Computed values

| compound | case | theory | remark | standard deviation of the whole ESR pattern from In, Ga and H hyperfine splittings [mT] | standard deviation of the whole ESR pattern from In, Ga and H hyperfine splittings (without the nucleus that adds most) [mT] | participation ratio of the spin (as a share of a cell of about 170 atoms) |
|---|---|---|---|---|---|---|
| amorphous phase of In-Ga-Zn-O with 1:2:1 cation stoichiometry | O vacancy (charge +1; the missing O was bonded to 3 Ga; nearest metals Ga at 1.8 Å, Ga at 1.9 Å, Ga at 2.2 Å, Zn at 2.8 Å and Ga at 3.5 Å) | DFT (r2SCAN) | not checked against measurements; a learned potential made the glass; this form is never the stable one in HSE06 | 105.3 | 10.2 | 0.031 |